{"compound": "amorphous InGaZnO4 of low density (5.53 g/cm³)", "system": "O atom (bonded to 1 In, 1 Ga and 2 Zn at 1.91 to 2.23 Å), defect-free, quenched sample 4", "method": "r2SCAN", "remark": "such values missed their lab check; a learned potential made the glass", "nuclear quadrupole coupling constant C_Q of ¹⁷O [MHz]": 1.77, "quadrupolar asymmetry": 0.82}
{"compound": "amorphous In-Ga-Zn-O (In:Ga:Zn = 2:1:1)", "system": "O atom (bonded to 3 In and 1 Zn; 3.80 Å from the defect) at interstitial H (charge -1; as H on metal; nearest metals Zn at 1.7 Å, In at 2.0 Å, Ga at 2.7 Å, In at 3.2 Å and In at 3.3 Å)", "method": "HSE06 on r²SCAN geometries", "remark": "such values missed their lab check; a learned potential made the glass; usually not the lowest form at this charge", "nuclear quadrupole coupling constant C_Q of ¹⁷O [MHz]": -2.50}
{"compound": "amorphous Ga2O3 (a-Ga2O3)", "system": "O atom (bonded to 4 Ga; 3.86 Å from the defect) at interstitial H (charge +1; as a hydroxyl; nearest metals Ga at 2.3 Å, Ga at 2.6 Å, Ga at 2.7 Å, Ga at 2.8 Å and Ga at 2.9 Å)", "method": "r2SCAN", "remark": "such values missed their lab check; a learned potential made the glass; includes a lasting rearrangement of the glass", "nuclear quadrupole coupling constant C_Q of ¹⁷O [MHz]": 2.84, "quadrupolar asymmetry": 0.59}
{"compound": "amorphous In-Ga-Zn-O (In:Ga:Zn = 1:3:2)", "system": "O atom (bonded to 2 Ga and 1 Zn at 1.83 to 1.94 Å), no defects, quench #2", "method": "r2SCAN", "remark": "such values missed their lab check; a learned potential made the glass", "nuclear quadrupole coupling constant C_Q of ¹⁷O [MHz]": 5.03, "quadrupolar asymmetry": 0.10}